Simulation summary

compound	symmetry	system	theory	remark	result
Ca-Y-Pt-In compound CaYPt4In2	P-6m2, no. 187	(11-20) surface plane, 9.1 Å thick film	HSE12	-	electron work function 3.9 eV
Zr4InN2 (zirconium indium nitride)	Cmcm, no. 63	neutral N vacancy, pure-element reservoirs, 28-atom supercell	r2SCAN+SOC	doubtful: it includes the strain energy of another functional's geometry	defect formation energy 4.3 eV
InBiO4 (indium bismuth oxide)	Cmmm, no. 65	-	DFT-PBEsol	-	polycrystalline shear modulus in the Voigt-Reuss-Hill approximation 59.33 GPa; aggregate Young's modulus Y (VRH) 157.1 GPa; Poisson's ratio (Voigt–Reuss–Hill average) 0.324; speed of sound (longitudinal, polycrystalline) 5.335 km/s; speed of sound (shear waves, polycrystal) 2.724 km/s; Debye temperature ΘD from the average sound velocity 382.4 K
Ta4ZnGaC2 (tantalum zinc gallium carbide)	P-6m2, no. 187	(11-20) surface plane, 6.2 Å thick film	DFT (r2SCAN)	-	average distance from each atom to its closest neighbor 2.200 Å; slab thickness d between the centres of the outermost atoms 4.611 Å; minimum atomic pair distance r_min 2.037 Å
Pd2AgB (palladium silver boride)	R3m, no. 160	neutral Pd vacancy (site 2 of 2), pure-element reservoirs, 28-atom supercell	BEEF-vdW	doubtful: it includes the strain energy of another functional's geometry	defect formation energy 1.8 eV
Li2CaAg2P2 (lithium calcium silver phosphide)	R-3m, no. 166	(10-11) surface plane, 7.3 Å thick film	DFT (r2SCAN)	-	average distance from each atom to its closest neighbor 2.547 Å; slab thickness d between the centres of the outermost atoms 6.424 Å; minimum atomic pair distance r_min 2.415 Å
Ba-Mg-Cd compound Ba4Mg3Cd	Im-3m, no. 229	-	DFT-PBEsol	-	computed VBM–CBM gap 0.0 eV
VNbO4 (vanadium niobium oxide)	P2/c, no. 13	(001) surface plane, 10.0 Å thick film	v2-sregTM	-	largest atomic spin magnetic moment 1.757 μ_B
Cd2Zn3SSe4	C2	(100) surface, 13.7 Å film	hybrid DFT (HSE06)	-	VBM depth below vacuum 6.1 eV
Y-Au-Al-Sn compound Y2Au3Al4Sn	C222, no. 21	Zn atom occupying an Al lattice site (site 1 of 3), site fraction 1/12	DFT (r2SCAN)	-	unit-cell parameter a 6.090 Å; b 6.090 Å; cell parameter along the c axis 10.85 Å; average distance from the impurity site to the 4 nearest atoms 2.592 Å; ΔV_atom/V_atom 0.038 %
Sn2Ge3S2Se3	Cm	neutral S vacancy (5-fold site), 50-atom cell	N12	-	computed energy gap between occupied and unoccupied states 0.114 eV
Nb-Ir compound Nb5Ir7	Pmm2, no. 25	neutral Nb vacancy (site 3 of 3), 24 atoms/cell	hybrid DFT (HSE06)	-	density of states N(E) averaged over approximately EF ± 0.4 eV 0.647 states/eV per atom
Ti2Pt2S3Se5	Pm, no. 6	As atom occupying a S lattice site (site 3 of 3), site fraction 1/6	rVV10	-	density of states N(E) averaged over approximately EF ± 0.4 eV 0.433 states/eV per atom
GaTaO4 (gallium tantalum oxide)	I4_1md, no. 109	-	HLE16	-	directional harmonic mean hole mass ⟨1/mh*⟩⁻¹ 2.443 m₀
Nb-W-Mo compound NbW3Mo2	Imma, no. 74	(110) surface plane, 4.0 Å thick film	DFT-PBEsol	-	electron work function 4.3 eV
YCuSi (yttrium copper silicide)	P4/nmm, no. 129	neutral Cu vacancy, 24 atoms/cell	DFT (r2SCAN)	-	density of states N(E) averaged over approximately EF ± 0.4 eV 0.334 states/eV per atom
KGaCr2O8 (potassium gallium chromium oxide)	C2/m, no. 12	neutral interstitial K, 36 atoms/cell	mTASK	-	total spin magnetic moment of the cell 1 μ_B; largest atomic spin magnetic moment 0.464 μ_B
Ba-Rh-Pt-Ag compound Ba8RhPtAg2	P2/m, no. 10	neutral Rh on the Ag site, pure-element reservoirs, 24-atom supercell	DFT (r2SCAN)	-	defect formation energy 0.0 eV
Pt3SnSeS7	Cm, no. 8	-	HSE06+D3(BJ)	-	formation energy -0.5 eV atom⁻¹
Sn4GeSSe9	Cm, no. 8	atomically thin sheet, 1-layer slab	DFT (LDA)	-	computed minimum direct band gap 0.425 eV
MgZn3S4 (magnesium zinc sulfide)	P-43m, no. 215	Cu atom occupying a Zn lattice site, site fraction 1/12	DFT (r2SCAN)	-	unit-cell parameter a 5.446 Å; average distance from the impurity site to the 4 nearest atoms 2.304 Å; ΔV_atom/V_atom -0.628 %
Ba3In2As2P2	Cm, no. 8	-	DFT (r2SCAN)	-	CBM effective mass 0.34 m₀
TbZrSb	I4/mmm	-	PBEsol+SOC	-	net magnetic moment μ 2.0 μB/atom
Pt-Ga-Al compound PtGaAl4	Fddd, no. 70	neutral interstitial Pt, pure-element reservoirs, 24-atom supercell	WC	doubtful: it includes the strain energy of another functional's geometry	defect formation energy -0.7 eV